RPBE + transition-state theory with a kT/h prefactor gives a trivalent germanium defect bonded to three oxygen atoms near the boundary between nitrided GeO2 and (001) germanium (5.1 Å into the amorphous GeO2 from interface 1, total charge 0, reaction: Ge• + H2O → Ge-OH + H) (remark: one path at one site in one model; the released atom ends up bonded, not free; not checked against measurements) a log10 kf (kf in s⁻¹, ZPE-corrected) at 125 °C of -6.5, a log10 kf (kf in s⁻¹, ZPE-corrected) at 400 °C of 1.6, a log10 kr (s⁻¹, ZPE-corrected, T = 125 °C) of -3.9 and a log10 kr (s⁻¹, ZPE-corrected, T = 400 °C) of 3.2.

RPBE + transition-state theory with a kT/h prefactor gives an N dangling bond (backed by two Ga and one Al) near the interface of Si3N4 on the polar faces of Al0.25Ga0.75N (1.0 Å into the Al0.25Ga0.75N from interface 2, the N face, (000-1), of Al0.25Ga0.75N against Si3N4, total charge 0, reaction: N-H → bare N + H on a nearby anion) (remark: one path at one site in one model; the bonds that change differ from those named; not checked against measurements) a log10 kf (kf in s⁻¹, ZPE-corrected) at 125 °C of 7.9, a log10 kf (kf in s⁻¹, ZPE-corrected) at 400 °C of 10.2, a log10 kr (s⁻¹, ZPE-corrected, T = 125 °C) of -2.0 and a log10 kr (s⁻¹, ZPE-corrected, T = 400 °C) of 4.3.

r2SCAN + transition-state theory with a kT/h prefactor gives an O vacancy near the interface of nitrided SiO2 on the polar faces of 4H-SiC (0.4 Å into the amorphous SiO2 from interface 1, the Si face, (0001), of 4H-SiC against nitrided SiO2, total charge +1, reaction: Si-H-Si → Si-Si + H on a nearby anion) (remark: one path at one site in one model; not checked against measurements) a log10 kf (kf in s⁻¹, ZPE-corrected) at 125 °C of -8.9, a log10 kf (kf in s⁻¹, ZPE-corrected) at 400 °C of 0.3, a log10 kr (s⁻¹, ZPE-corrected, T = 125 °C) of 0.4 and a log10 kr (s⁻¹, ZPE-corrected, T = 400 °C) of 5.8.

HISS + transition-state theory with a kT/h prefactor gives an interface-adjacent O vacancy for o-HfO2(100) on a-SiO2 (0.3 Å into the orthorhombic HfO2 from interface 1, total charge 0, reaction: the O vacancy + H2 → 2 H on its cations) (remark: one path at one site in one model; the bonds that change differ from those named; not checked against measurements) a log10 kf (kf in s⁻¹, ZPE-corrected) at 125 °C of -5.9, a log10 kf (kf in s⁻¹, ZPE-corrected) at 400 °C of 2.0, a log10 kr (s⁻¹, ZPE-corrected, T = 125 °C) of -11.6 and a log10 kr (s⁻¹, ZPE-corrected, T = 400 °C) of -1.4.